r2SCAN meta-GGA run on tetragonal VZnCu2S4 [I-42m, no. 121] finished: E_f = -0.7 eV per atom
MACE-MPA-0 (machine-learned potential) run on orthorhombic AgNb4 [Fmmm, no. 69] finished: E_f = 0.0 eV per atom
PBEsol+D3 run on LiLa2AuO2S2 [P-4m2] finished: E_f = -2.4 eV per atom
DFT (PBEsol) run on orthorhombic ordered In0.25Al0.75As0.75P0.25 [Amm2, no. 38] finished: E_f = -0.4 eV per atom
r2SCAN meta-GGA run on SrMoS3 [Pm-3m] finished: E_f = -1.2 eV per atom
DFT (PBEsol) run on tetragonal Cu8Cd [I4/mmm, no. 139] finished: E_f = 0.0 eV per atom
r2SCAN meta-GGA run on MgMn4SeTe4 [R3m] finished: E_f = -0.7 eV per atom
MACE-MPA-0 (machine-learned potential) run on cubic GaFeMnMo [P-43m, no. 215] finished: E_f = -0.1 eV per atom
WC run on tetragonal Fe5Nb4Sc [P4/mmm, no. 123] finished: E_f = -0.1 eV per atom
DFT (PBEsol) run on HfFeNiSi2 [I-4m2] finished: E_f = -0.8 eV per atom
r2SCAN meta-GGA run on CsAlTe2 [C2/c] finished: E_f = -1.0 eV per atom
r2SCAN meta-GGA run on tetragonal NiZrGe [P4/nmm, no. 129] finished: E_f = -0.8 eV per atom
DFT (PBEsol) run on MgNi8 [I4/mmm], spins ferromagnetic finished: E_f = 0.0 eV per atom
r2SCAN+rVV10 run on trigonal Ga2Fe2S5 [P-3m1, no. 164] (remark: not the ground state) finished: E_f = -0.7 eV per atom
DFT-LDA run on hexagonal InV2N [P63/mmc, no. 194] (remark: doubtful: it includes the strain energy of another functional's geometry) finished: E_f = -0.9 eV per atom
r2SCAN+rVV10 run on hexagonal ordered Ga0.5Al0.5Te [P-6m2, no. 187] finished: E_f = -0.4 eV per atom
HSE06 hybrid DFT run on monoclinic Ni8Co4Fe [C2/m, no. 12] (remark: doubtful: it includes the strain energy of another functional's geometry) finished: E_f = -0.1 eV per atom
r2SCAN meta-GGA run on Pt2GaS3 [Cm] finished: E_f = -0.4 eV per atom
SCAN run on Ca3Hf2Se7 [I4/mmm] (remark: doubtful: it includes the strain energy of another functional's geometry) finished: E_f = -1.6 eV per atom
r2SCAN+D3(BJ) run on C2Cl6Br5SeTa [Cmc21] finished: E_f = -0.6 eV per atom
PET-OMAD-S (machine-learned potential) run on monoclinic ordered Sn1.5Si1.5N4 [Pm, no. 6] finished: E_f = -0.4 eV per atom
r2SCAN meta-GGA run on orthorhombic ordered Cd0.25Mg0.75S0.75Se0.25 [Pmm2, no. 25] finished: E_f = -1.4 eV per atom
r2SCAN meta-GGA run on hexagonal Zn4AgSc [P63mc, no. 186] finished: E_f = -0.2 eV per atom
r2SCAN meta-GGA run on tetragonal Al4Pd5Mg [P4/mmm, no. 123] finished: E_f = -0.9 eV per atom
DFT (PBEsol) run on triclinic CdCu2GeS4 [P1, no. 1] finished: E_f = -0.4 eV per atom
DFT-LDA run on Ag3RuF7 [Cm] (remark: doubtful: it includes the strain energy of another functional's geometry) finished: E_f = -1.4 eV per atom
DFT (PBEsol) run on trigonal ordered Hf0.5Ti0.5As0.5Sb0.5 [P3m1, no. 156], P3m1 order with 38% unlike pairs finished: E_f = -0.8 eV per atom
optB88-vdW run on rhombohedral Pt2Ge3Se5 [R-3m, no. 166] (remark: doubtful: it includes the strain energy of another functional's geometry) finished: E_f = -0.1 eV per atom
DFT (PBEsol) run on LaScCu2O4 [P-3m1] finished: E_f = -2.3 eV per atom
DFT (PBEsol) run on Mg3MnO4 [Pmmm] finished: E_f = -2.4 eV per atom
r2SCAN meta-GGA run on V5MoC4 [P4/m] finished: E_f = -0.4 eV per atom
r2SCAN meta-GGA run on K2AgAuS2 [P-6m2] finished: E_f = -0.8 eV per atom